r2SCAN meta-GGA predicts that Pd9Ag2Au (P4/mmm) has a Pd 4d partial density of states at the Fermi level per eV per Pd atom of 1.33, an Ag 4d partial density of states at the Fermi level per eV per Ag atom of 0.069 and an Au 5d partial density of states at the Fermi level per eV per Au atom of 0.16. r2SCAN meta-GGA gives OsO(PO4) (C2/c) a ΔE to next VB (same spin) of 0.00 eV. r²SCAN+U gives Mn6OF11 (C2) a ΘCW of 75 K. r2SCAN meta-GGA gives TlCu7S4 (P4/n) a ⟨V_Bader⟩(Tl) of 27.4 Å³, a ⟨V_Bader⟩(Cu) of 12.7 Å³ and a ⟨V_Bader⟩(S) of 20.3 Å³. r2SCAN meta-GGA gives BaMg9Rh2 (I41/amd) an optical reflectivity R at 450 nm of 64 %, an optical reflectivity R at 550 nm of 63 %, an optical reflectivity R at 633 nm of 66 % and an optical reflectivity R at 650 nm of 66 %. r²SCAN shifted to the HSE06 gap predicts that Sr2Mn2OSe2F2 (I4/mmm) has a long-wavelength limit of the optical refractive index n∞ of 2.13, a clamped-ion dielectric permittivity ε(∞) of 4.53, a 589 nm refractive index of 2.21, a long-wavelength birefringence of 0.092, a birefringence at a wavelength of 589 nm of 0.123 and an Abbe coefficient of 17. r2SCAN meta-GGA predicts that La2YAl2 (Immm) has a calculated bandgap energy of 0.0 eV. r2SCAN meta-GGA predicts that CaNbN2 (R-3m) has a colour parameter L* of 60, a CIE 1976 a* coordinate of -9, a CIELAB b* of -9 and a C* of 13.